ωB97M-V//ωB97X-D3(BJ) gives the gas-phase dissociative electron attachment e⁻ + MoCl5(NHMe2) → MoCl5⁻ + HNMe2 (remark: not checked against measurements) an Eth (thermochemical, 0 K) of -3.21 eV.
r2SCAN meta-GGA predicts that S_i migration in w-AlN (path: the lowest for long-range travel within one plane, charge -2) (remark: depends on the cell's size; a rival form or path lies close; not checked against measurements) has an activation energy for migration under hydrostatic strain, volume change -1.5% of 1.309 eV, an activation energy for migration under hydrostatic strain, volume change +1.5% of 1.067 eV, a migration energy at -2% biaxial strain in the (001) plane of 0.883 eV, a migration energy at +2% biaxial strain in the (001) plane of 1.408 eV, an Em under [100] uniaxial stress at -1% strain (most favourable orientation) of 1.112 eV and an Em under [100] uniaxial stress at +1% strain (most favourable orientation) of 1.222 eV.
r2SCAN+rVV10 predicts that a short-circuited Cr(111)/wurtzite Al0.75Sc0.25N(0001)/Cr(111) capacitor (8 cation planes thick, ordered alloy with zigzag chains of the rarer cation, bcc Cr strained to fit the film, abrupt single-domain model, at the interface that the polarization points toward) (remark: not checked against measurements; the electrode is strained by up to 7.1%; an electrode reconstructed) has an areal density of Sc(film)–Cr(electrode) contacts of 16.7 per nm², a d_min(Sc_film–Cr_electrode) of 2.73 angstrom and an average length of interfacial contacts between Sc atoms of the film and Cr atoms of the electrode of 3.22 angstrom.
DFT-LDA predicts that a parallel bilayer of H-WTe2 on H-MoTe2 midway between AbA BcB and AbA CaC stacking (site order bottom to top, uppercase = anion, coherently strained layers) (remark: not checked against measurements) has a total energy referenced to the AbA BcB-stacked structure of 23.81 meV per unit cell, a vertical separation between the closest atomic planes of neighboring layers of 3.524 angstrom and a potential step (top vacuum minus bottom vacuum) of 39.3 mV.
rev-vdW-DF2 gives the Al(CH2CHCH2)(CH3)2* fragmentation step giving Al(CH3)2* + CH2CHCH2* on a CoAl(110) slab with an Al/Co mixed termination (remark: this method puts whole depositions too far uphill; a bond is so stretched that an adsorbate may be little more than its pieces) an energy change of the surface reaction, each species adsorbed on its own of -0.01 eV.
ωB97X-D3(BJ) predicts that gaseous SbCl2I⁺ (doublet, cation of: dichloroiodoantimony) has an E_ZPE of 0.082 eV.
DFT (PBEsol) gives Pt_3/β-Mo2N(001) (bare surface) (remark: the same calculation in r2SCAN+rVV10 missed its lab check; reactions weren't searched for, so a lower one may exist) a relative energy of the surface-bond-cleaving geometry versus the lowest-lying intact geometry of -0.61 eV.
TASK on r2SCAN geometries gives 4H-SiC (P63mc) with As on 1.56% of the Si sites (7.6×10²⁰ cm⁻³) (periodic array of neutral dopants, site beside 4 C (quasi-cubic), at the undoped r2SCAN lattice, site symmetry 3m, no spin-orbit coupling) (remark: the same calculation in HSE06 missed its lab check; another form is close in energy, and other methods may prefer it) an optical effective mass along the c axis (undoped host, rigid bands, same electron concentration) of 0.497 m_e and an in-plane (⊥ c) electron optical mass for the rigid-band host at equal carrier concentration of 0.373 m_e.
scalar-relativistic r2SCAN predicts that an isolated neutral Ar–Ba atom pair (most stable electronic state found within the spin-unrestricted approach) has an expectation value of S² at a separation of 0.25 Å of 2.06, an expectation value of S² at a separation of 0.3 Å of 3.01, an expectation value of S² at a separation of 0.35 Å of 2.00, an expectation value of S² at a separation of 0.4 Å of 0.28, an expectation value of S² at a separation of 0.45 Å of 0.00 and an expectation value of S² at a separation of 0.5 Å of 0.00.
r2SCAN+rVV10 gives the reaction BuPO3H2 → O2P(OH)Bu* + H* (by O-H scission, opening one of the surface's Si-Si bonds; BuPO3H2 = butylphosphonic acid) on Si(100) (2×1) reconstructed surface with every dimer atom capped by one H (surface cell area 1.18 nm²) a H–Si separation at the saddle point for the bond that forms of 2.46 angstrom, an O–Si separation at the saddle point for the bond that forms of 1.77 angstrom, an O–H separation at the saddle point for the bond that breaks of 0.99 angstrom, a Si-Si distance at the transition state, for a bond that the reaction breaks of 2.98 angstrom and a lower bound on the saddle-point imaginary frequency of 54 cm-1.
r2SCAN meta-GGA predicts that a F-on-N substitution (FN) in wurtzite GaN (net magnetization 0 μB (q = +2), 1 μB (q = +1)) (remark: one charge is never the lowest (negative U); from an extrapolated curve; such values missed their lab check) has a Franck–Condon shift dFC in charge state +1, from the geometry of charge state +2 of 0.89 eV.
harmonic transition-state theory on RPBE//rev-vdW-DF2 gives CH3CCH(a) → CH3CC(a) + H(a) on the Mo(111) facet a log10 k_fwd (s⁻¹) at 200 °C of 8.5, a log10 k_fwd (s⁻¹) at 300 °C of 9.4, a log10 k_fwd (s⁻¹) at 400 °C of 10.0, a log10 of the reverse rate constant in s⁻¹ at 300 °C, per site at unit coverages of 4.9 and a log10 of the reactive sticking probability at 300 °C of 0.0.